Calculated properties

formula, system, functional, remark, result
"gadolinium disilicide/silicon(100) Schottky contact, with interfacial P", -, r²SCAN with HSE06 band edges, this method failed its lab check; 4f levels left out, electron barrier 0.37 eV; hole barrier 0.75 eV
palladium monogermanide/silicon(111) Schottky contact, -, r²SCAN with HSE06 band edges, -, electron barrier 0.62 eV; hole barrier 0.50 eV
cubic boron arsenide (110)/antiferroelectric lead zirconate (100) interface, -, r²SCAN+rVV10 with HSE06 band edges, -, valence offset (film less substrate) 0.63 eV; conduction offset (film less substrate) -1.15 eV
"interface between largely disordered AlCu and a-HfSiO4, with 4.5 interfacial O atoms per nm²", -, r2SCAN meta-GGA, a learned potential made the glass, work function of the parted electrode 4.867 eV
osmium(0001)/zirconium carbide (110) (rock salt type) interface, -, r²SCAN+rVV10, -, spacing 1.52 Å
orthorhombic copper monotelluride (001)/orthorhombic silicon disulfide (010), -, r²SCAN+rVV10, -, shortest distance across 3.74 Å; interface dipole -0.03 eV
titanium disilicide (001) [Fddd]/tetragonal lead titanate (100), -, r²SCAN+rVV10, -, shortest distance across 1.73 Å; interface dipole -0.21 eV
Zn0.625Cd0.375Se/Hg0.25Mg0.75S0.75Te0.25 on InP(001), -, HSE06 + spin-orbit coupling, -, electron barrier from the first layer into the second -0.004 eV; hole barrier from the first layer into the second 0.197 eV; computed first layer's gap 1.795 eV; computed second layer's gap 1.988 eV
SnSe on PtSe2, -, r²SCAN+rVV10 with HSE06 band edges, -, electron barrier from the lower sheet into the upper 0.642 eV
C2/c Nb2O5(100) on P63/mmc MoSe2(0001), -, r²SCAN+rVV10, -, work of separation 0.41 J/m²; shortest distance across 3.03 Å; interface dipole 0.29 eV
F in an interfacial interstitial site of the Si0.5Ge0.5/Si(001) heterostructure, 1.69×10¹⁴ per cm², HSE06 hybrid DFT, the alloy is an ordered stand-in, "energy relative to the main interface site (as an interstitial, in the interior of Si) 0.02 eV; energy relative to the main interface site (as an interstitial, in the interface) 0.00 eV; energy relative to the main interface site (as an interstitial, in the interior of Si0.5Ge0.5) 0.09 eV"
MoAl5 on AlGaSb2(110), -, r²SCAN with HSE06 band edges, this method failed its lab check, electron barrier 0.30 eV; hole barrier 0.55 eV
K0.5Na0.5NbO3/K0.5Ag0.5NbO3 on K0.5Ag0.5NbO3(001), -, a dielectric-dependent hybrid + spin-orbit coupling, this method failed a lab check: barrier for electrons, electron barrier from the first layer into the second -0.046 eV
tetragonal cadmium germanium arsenide (101)/loellingite iron diarsenide (010) interface, -, r²SCAN+rVV10 with HSE06 band edges, -, valence offset (film less substrate) 0.64 eV; conduction offset (film less substrate) -0.23 eV
orthorhombic K2PtS2(001)/triclinic CaGe2O5(10-1), -, r²SCAN+rVV10, -, work of separation 0.94 J/m²; shortest distance across 2.43 Å; interface dipole -1.73 eV
rhodium(001)/yttrium fluoride (001) (β-YF3 type) interface, -, r²SCAN+rVV10 with HSE06 band edges, -, electron barrier 4.84 eV
Sb substituting for Ge at the Y3Ge5(0001)/Ge(111) interface, 1.2×10¹⁴ per cm², r2SCAN meta-GGA, the Fermi level reaches a band edge; an idealized interface; this method failed its lab check, shift of the electron barrier (doped less clean) -0.01 eV
orthorhombic potassium aurate (001)/C-type gadolinium oxide (110) interface, -, r²SCAN+rVV10 with HSE06 band edges, 4f levels left out, valence offset (film less substrate) 0.81 eV; conduction offset (film less substrate) -1.68 eV
vanadium/4H-SiC(000-1) Schottky contact, -, r2SCAN meta-GGA, -, interface energy 1.03 J/m²
Hf3Fe on amorphous Al2O3, -, r2SCAN meta-GGA, a learned potential made the glass; this method failed a lab check: effective work function on HfO₂, effective work function 3.644 eV
largely disordered Ti3Sr on amorphous Al2O3 with 4.5 O/nm² between them, -, r²SCAN with HSE06 band edges, a learned potential made the glass; doubtful, hole barrier 5.268 eV
monoclinic HZO(001)/fcc nickel(100), -, r²SCAN+rVV10, this method missed its lab check, static permittivity of the film along the normal 19.8
P63/mmc K3Sb(0001) on F-43m BAs(111)B, -, r²SCAN+rVV10, -, work of separation 1.11 J/m²; shortest distance across 3.21 Å
"interface between largely disordered CaW and a-HfO2, with 2 interfacial O atoms per nm²", -, r²SCAN with HSE06 band edges, a learned potential made the glass; doubtful, hole barrier 4.519 eV
hexagonal tungsten mononitride (0001)/chalcopyrite-type CuPN2(110), -, r²SCAN+rVV10 with HSE06 band edges, this method failed a lab check: a barrier's change between two metals on one substrate, electron barrier 1.67 eV; hole barrier 1.62 eV
P3221 SiO2(10-10) on monolayer MoS2, -, r²SCAN+rVV10, this method missed its lab check, electronic permittivity of the film along the normal 2.43
Fm-3m MgSe(100) on Fm-3m HgF2(100), -, r²SCAN+rVV10, -, work of separation 2.24 J/m²; shortest distance across 1.84 Å; interface dipole -2.87 eV
Au3In/6H-SiC(0001) Schottky contact, -, r2SCAN meta-GGA, -, interface energy 1.47 J/m²
Fm-3m PaN(111) on P-6m2 InSe(0001), -, r²SCAN+rVV10, this method failed a lab check: work of separation, work of separation 2.05 J/m²
Ta5Sb4/germanium(110) Schottky contact, -, r²SCAN with HSE06 band edges, this method failed its lab check, electron barrier 0.60 eV; hole barrier 0.05 eV
AuCu3 on GaN(000-1), -, r²SCAN with HSE06 band edges, this method failed its lab check, electron barrier 2.31 eV; hole barrier 0.84 eV
orthorhombic CaNb2O4(010)/rhombohedral aluminum carbide (0001) interface, -, r²SCAN+rVV10 with HSE06 band edges, -, valence offset (film less substrate) 2.21 eV; conduction offset (film less substrate) 2.16 eV